Task: estimate the r2SCAN result for neutral Sc_Ga (4-fold site) in Ga3Au4ScSr2 (space group P-4m2, tetragonal) (30-atom cell, from the pure elements).
Answer: ΔEf 0.44 eV

Q: What does PBEsol give for the (100) surface of PbSn4S5 (space group I4) (18.3 Å film)?
A: The VBM depth below vacuum is 4.33 eV.

Task: estimate the r2SCAN+D3(BJ)-ATM result for Al3In2P3As2 (space group Cm, monoclinic).
Answer: formation enthalpy -0.55 eV atom⁻¹

Q: What does HSEsol give for the Cu2Mg5Ca(010) surface (space group Immm, orthorhombic) (4.1 Å film) (remark: doubtful: it includes the strain energy of another functional's geometry)?
A: The γ_surf is 0.84 J m-2.